First-principles data

We ran DFT (r2SCAN) on an In vacancy defect adjacent to N at the O position (Vac_In–N_O) in GaInO₄Zn in P2/m, #10 (Ga and Zn in ordered rows, defect charge +2, In site: In–O 2.15–2.21 Å (×6), and O site: O–Ga 1.94 Å (×1), O–In 2.21–2.23 Å (×3)) and found that its Bader charge on a single In atom at 3.0 Å from the defect centre is 1.89 e, its Bader charge on a single O atom at 3.1 Å from the defect centre is -1.29 e, its average partial charge from Bader analysis of 2 oxygen atoms 3.3 Å away from the defect center is -1.25 e, its Bader charge on a single O atom at 3.4 Å from the defect centre is -1.27 e, its Bader charge on a single Ga atom at 3.4 Å from the defect centre is 1.93 e and its Bader charge on a single In atom at 3.5 Å from the defect centre is 1.93 e.

We ran DFT (r2SCAN) on Na at the In position (Na_In) in bixbyite In₂O₃ in Ia3̄, #206 (charge 0, on the In site with 6 O at 2.13 to 2.23 Å, atom: In with 5 O at 2.08 to 2.21 Å, 3.4 Å from the defect) and found that its net Bader charge on In in the ground state is 1.88 e and its change in In Bader charge relative to the perfect crystal is -0.06 e.